Computed values

DFT (PBEsol) gives PdNiSn2 [Pmc21] (+1.5% uniaxial strain along [010]) (remark: doubtful) a strain energy per atom of 0.561 meV atom⁻¹.
DFT (PBEsol) gives Hf2GeSiO8 [I-4m2] (on the lattice of Hf2SnSiO8) an average electron effective mass of 0.51 m0.